First-principles data

Calculations on a slab model of the orthorhombic Pca21 ZrO2 (101) surface (free-standing, 8 cation layers) (top and bottom surfaces each losing 3 O per 37 Å² cell and gaining 2 F per O lost, polar direction c) with one-shot HSE06 on r2SCAN+rVV10 orbitals and geometries (remark: not checked against measurements; it may have no barrier to the lower form; only metastable; the k-mesh can miss a band edge) yield an ionisation energy of the positively polarised face of 9.41 eV, an IE of the P⁻ face of 10.45 eV, an electron affinity of the positive polar surface of 4.38 eV, an electron affinity E_vac − EC on the side with negative bound polarization charge of 5.42 eV and a theoretical band gap (counting any surface states) of 5.03 eV.

Calculations on a free-standing (100) film of 4 cation layers cut from polar orthorhombic (Pca21) Hf0.5Zr0.5O2 (polar axis c, Hf and Zr in alternate planes, with 2 × (O replaced by 2 F) on each face per 26 Å² cell) with HSE06 on r2SCAN+rVV10 geometries (remark: not checked against measurements; the k-mesh can miss a band edge) yield an ionisation energy of the positively polarised face of 10.46 eV, an IE of the P⁻ face of 10.52 eV, an electron affinity of the positive polar surface of 4.62 eV, an electron affinity E_vac − EC on the side with negative bound polarization charge of 4.68 eV and a theoretical band gap (counting any surface states) of 5.84 eV.

Calculations on a free-standing (110) film of 8 cation layers cut from monoclinic (P21/c) HfO2 (with 1 HF taken up on each face per 38 Å² cell) with one-shot HSE06 on r2SCAN+rVV10 orbitals and geometries (remark: this method missed its lab check; sensitive to the arrangement of H; the k-mesh can miss a band edge) yield an ionization energy from the bulk VBM averaged over both surfaces of 8.49 eV.